DFT results

4H-SiC, (Vac(Si) + S(C)) complex, hk configuration, C(h) and Si(k) sites, total magnetic moment 1 μ_B for q = -1 and 0 μ_B for q = -2 by HSE06 + one-dimensional multiphonon theory (remark: the carrier changes its orbital on the way; such values missed their lab check badly, and real capture can be far faster) -> direct multiphonon capture cross-section at 300 K (electron capture at charge -1) 6e-19 cm², direct multiphonon capture cross-section at 150 K (electron capture at charge -1) 1.3e-19 cm², direct multiphonon capture cross-section at 450 K (electron capture at charge -1) 1.5e-18 cm², direct multiphonon capture coefficient at 300 K (electron capture at charge -1) 1.2e-11 cm³/s, activation energy of the capture cross-section near 300 K (electron capture at charge -1) 0.06 eV